Computed values

r2SCAN+U shifted to the HSE06 gap run on NiMn(PO4)2 [P21/m] finished: long-wavelength refractive index = 2.11, electronic contribution to the dielectric constant = 4.44, 589 nm refractive index = 2.55, optical anisotropy Δn in the long-wavelength limit = 0.028, birefringence Δn at 589 nm = 0.384, optical absorption edge at 1 μm⁻¹ (direct transitions only) = 2.09 eV
r2SCAN shifted to the HSE06 gap run on BaTiO3 [C2/c] finished: long-wavelength refractive index = 1.85, electronic contribution to the dielectric constant = 3.41, 589 nm refractive index = 1.88, optical anisotropy Δn in the long-wavelength limit = 0.117, birefringence Δn at 589 nm = 0.126, Abbe number = 37; vs measured: BaTiO3 (P4mm): refractive index 2.4 (average), electronic permittivity 5.76 (approximate, square of visible refractive index 2.4), size of the birefringence 0.064 (single crystal, at 600 nm)
r2SCAN+rVV10 shifted to the HSE06 gap run on LiH6I [Immm] finished: long-wavelength refractive index = 1.57, electronic contribution to the dielectric constant = 2.47, 589 nm refractive index = 1.60, optical anisotropy Δn in the long-wavelength limit = 0.149, birefringence Δn at 589 nm = 0.160, Abbe number = 29
r2SCAN+U shifted to the HSE06 gap run on Cu2CoF6 [C2/m] finished: long-wavelength refractive index = 1.59, electronic contribution to the dielectric constant = 2.52, 589 nm refractive index = 1.61, optical anisotropy Δn in the long-wavelength limit = 0.185, birefringence Δn at 589 nm = 0.217, Abbe number = 31
r2SCAN+rVV10 shifted to the HSE06 gap run on SrC4O4·3H2O [P-1] finished: long-wavelength refractive index = 1.74, electronic contribution to the dielectric constant = 3.03, 589 nm refractive index = 1.79, optical anisotropy Δn in the long-wavelength limit = 0.344, birefringence Δn at 589 nm = 0.399, Abbe number = 19
r2SCAN shifted to the HSE06 gap + spin-orbit coupling run on PbC4NH5S2 [P-1] finished: long-wavelength refractive index = 2.20, electronic contribution to the dielectric constant = 4.85, 589 nm refractive index = 2.38, optical anisotropy Δn in the long-wavelength limit = 0.310, birefringence Δn at 589 nm = 0.401, Abbe number = 6.9
r2SCAN shifted to the HSE06 gap run on Ba2Ta6O15(SeO3)2 [C2/m] finished: long-wavelength refractive index = 2.00, electronic contribution to the dielectric constant = 4.01, 589 nm refractive index = 2.05, optical anisotropy Δn in the long-wavelength limit = 0.092, birefringence Δn at 589 nm = 0.103, Abbe number = 30
r2SCAN+rVV10 shifted to the HSE06 gap run on C14H12F2N2O3 [P-1] finished: long-wavelength refractive index = 1.73, electronic contribution to the dielectric constant = 3.01, 589 nm refractive index = 1.78, optical anisotropy Δn in the long-wavelength limit = 0.263, birefringence Δn at 589 nm = 0.301, Abbe number = 21
r2SCAN+rVV10 shifted to the HSE06 gap run on Tl2O2BrCl [Pmm2] finished: long-wavelength refractive index = 2.22, electronic contribution to the dielectric constant = 4.92, 589 nm refractive index = 2.47, optical anisotropy Δn in the long-wavelength limit = 0.123, birefringence Δn at 589 nm = 0.079, optical absorption edge at 1 μm⁻¹ (direct transitions only) = 2.05 eV
r2SCAN shifted to the HSE06 gap + spin-orbit coupling run on HgThF6 [Fm-3m] finished: long-wavelength refractive index = 1.43, electronic contribution to the dielectric constant = 2.05, 589 nm refractive index = 1.44, Abbe number = 56, optical absorption edge at 1 μm⁻¹ (direct transitions only) = 6.04 eV, calculated absorption onset relative to the band gap = 0.63 eV
r2SCAN shifted to the HSE06 gap run on Sr3CaRe2N6 [P-3m1] finished: long-wavelength refractive index = 2.26, electronic contribution to the dielectric constant = 5.11, 589 nm refractive index = 2.37, optical anisotropy Δn in the long-wavelength limit = 0.125, birefringence Δn at 589 nm = 0.112, Abbe number = 15
r2SCAN shifted to the HSE06 gap run on Ca4Ce3NpN8 [R-3m] finished: long-wavelength refractive index = 2.73, electronic contribution to the dielectric constant = 7.44, 589 nm refractive index = 3.20, optical anisotropy Δn in the long-wavelength limit = 0.284, birefringence Δn at 589 nm = 0.987, optical absorption edge at 1 μm⁻¹ (direct transitions only) = 1.83 eV
r2SCAN+rVV10 shifted to the HSE06 gap run on Rb2EuMgSb2 [P-4m2] finished: long-wavelength refractive index = 2.50, electronic contribution to the dielectric constant = 6.26, 589 nm refractive index = 2.83, optical anisotropy Δn in the long-wavelength limit = 0.082, birefringence Δn at 589 nm = 0.180, optical absorption edge at 1 μm⁻¹ (direct transitions only) = 1.71 eV
r2SCAN+rVV10 shifted to the HSE06 gap run on Na2ZnSiTe4 [I-42m] finished: long-wavelength refractive index = 2.79, electronic contribution to the dielectric constant = 7.79, 589 nm refractive index = 3.19, optical anisotropy Δn in the long-wavelength limit = 0.313, birefringence Δn at 589 nm = 0.442, optical absorption edge at 1 μm⁻¹ (direct transitions only) = 2.03 eV
r2SCAN+rVV10 shifted to the HSE06 gap run on SrHPO3·H2O [P2_1/c] finished: long-wavelength refractive index = 1.59, electronic contribution to the dielectric constant = 2.54, 589 nm refractive index = 1.61, optical anisotropy Δn in the long-wavelength limit = 0.023, birefringence Δn at 589 nm = 0.024, Abbe number = 73
r2SCAN shifted to the HSE06 gap run on HfNiSi [F-43m] finished: long-wavelength refractive index = 4.11, electronic contribution to the dielectric constant = 16.9, 589 nm refractive index = 5.65, optical absorption edge at 1 μm⁻¹ (direct transitions only) = 1.62 eV, calculated absorption onset relative to the band gap = 0.73 eV, optical absorption edge at 10 μm⁻¹ (direct transitions only) = 1.80 eV